First-principles data

Task: estimate the r2SCAN result for a (110)-oriented rock salt tin arsenide surface (terminated by SnAs over SnAs).
Answer: change in distance of the outermost Sn atoms from the slab midplane on relaxation -0.17 angstrom and change in distance of the outermost As atoms from the slab midplane on relaxation 0.14 angstrom

Q: What does r2SCAN give for a (100)-oriented ScRuGe2 surface [Pbam, no. 55] (terminated by 2 Sc over ScGe2)?
A: The change in distance of the outermost Sc atoms from the slab midplane on relaxation is -0.19 angstrom.

Task: estimate the r2SCAN result for a (20-1)-oriented Sr2MgTeO6 surface [C2/m, no. 12] (terminated by a half layer of Mg over SrO2).
Answer: change in distance of the outermost Mg atoms from the slab midplane on relaxation -0.49 angstrom

Q: What does r2SCAN give for a (102)-oriented chalcopyrite silver gallium selenide surface (terminated by Se over Ag2Ga2Se2)?
A: The change in distance of the outermost Se atoms from the slab midplane on relaxation is 0.39 angstrom.